First-principles data

- chalcopyrite ZnSiAs2 (I-42d): PBE+D3(BJ) calculated direct band gap 1.163 eV [experiment: smallest direct gap 2.12 eV (chalcopyrite, 300 K, A transition, pseudodirect material)]
- Mo₃Se₅S, freestanding sheet: r2SCAN calculated direct band gap 1.575 eV